Ga3Al5Sb7As (P1)
functional: r²SCAN
electron band mass: 0.07 m₀

ordered W0.5Mo0.5Te2 (Pmn21, orthorhombic), ultrathin sheet, 1 monolayer
functional: r²SCAN
D(EF): 0.174 states/eV per atom

Mo2Fe, (001) film, about 13 Å thick ({110} on the underlying cubic axes)
functional: PW91
magnetic moment: 0.72 μ_B/atom

Cu3Au-type AuAg3(111) surface, 7.2 Å thick film
functional: PBE+D4
remark: doubtful
electronic DOS in a window of about ±0.2 eV centered on the Fermi energy: 0.479 states/eV per atom

LaTi2BiO6 (Pmm2, orthorhombic)
functional: LDA
remark: doubtful
electronic DOS in a window of about ±0.4 eV centered on the Fermi energy: 0.325 states/eV per atom

ordered Mg0.25Zn0.75Se (Pm-3m, cubic)
functional: PET-OMat-S (machine-learned potential)
heat of formation: -0.60 eV per atom

GaAlB2N4 (P3m1, trigonal), Hg_{Ga}, site fraction 1/4
functional: GGA-PBE
remark: doubtful
net spin magnetic moment per cell: 1 Bohr magnetons
highest spin magnetic moment among all atomic sites: 0.308 Bohr magnetons

InSn (C2/m, monoclinic)
functional: GGA-PBEsol
minimum atomic pair distance r_min: 3.287 Å

PdNi(11-20) surface (R-3m, rhombohedral), 5.4 Å thick film
functional: GGA-PBE
electron work function: 4.70 eV

lacunar spinel V4GaS8(001) surface (F-43m, cubic), 14.4 Å thick film
functional: LDA
magnetic moment: 0.09 μ_B/atom

CSi3 (Pm, monoclinic), In_{Si} (site 9 of 9), site fraction 1/18
functional: GGA-PBEsol
lattice parameter along the a axis: 6.210 Å
b-axis length: 3.369 Å
lattice parameter c: 8.724 Å
average of the 3 shortest interatomic distances from the doping site: 2.258 Å
ΔV/V (per-atom volumes): 3.679 %

Al4HfZrC5 (R3m, rhombohedral), Vac_{C}[0] (site 1 of 5), 33-site supercell, all Δμ = 0 relative to the elemental phases
functional: PET-OMat-S (machine-learned potential)
ΔEf: 0.89 eV

LiVF3 (R3c, rhombohedral)
functional: r²SCAN
highest spin magnetic moment among all atomic sites: 2.266 Bohr magnetons

WN(10-10) surface (P63mc, hexagonal), 7.5 Å thick film
functional: PET-OMat-S (machine-learned potential)
surface energy: 1.20 J m-2

ZrTaC2(11-20) surface (R-3m, rhombohedral), 9.6 Å thick film
functional: LDA
electronic DOS in a window of about ±0.2 eV centered on the Fermi energy: 0.380 states/eV per atom

CsGeBr2Cl (Cm), (010) surface, 12.0 Å film
functional: rSCAN
computed electronic band gap: 2.98 eV